Computed values

1. thermal ALD of Pt on Pt(111) from Pt(CH3)2(cod), then NH3, doses: 10 Pa for 2 s then 100 Pa for 10 s, with 5 s purges, cod: 1,5-cyclooctadiene: a mean-field microkinetic model on rev-vdW-DF2 (worse than guessing on published processes) (remark: this model missed its lab check; the precursor already loosens a ligand as it lands; the model has no sink for the precursor's carbon, so any that stays limits growth; no growth of Pt, with solid C favoured; that may be false, as this functional puts deposition too far uphill) net growth per cycle (GPC) of Pt at 100 °C 0.00 atoms/nm², net growth per cycle (GPC) of Pt at 200 °C 0.00 atoms/nm², net growth per cycle (GPC) of Pt at 300 °C 0.00 atoms/nm²